Simulation summary

Q: What does MACE-MPA-0 (machine-learned potential) give for GaNbO4 in #216?
A: The shear modulus (Hill average) is 16.20 GPa, the Young's modulus (Hill average) is 45.44 GPa, the elastic constant C11 is 90.50 GPa, the elastic constant C12 is 71.02 GPa, the elastic constant C44 is 22.78 GPa and the Poisson's ratio (Hill average) is 0.402.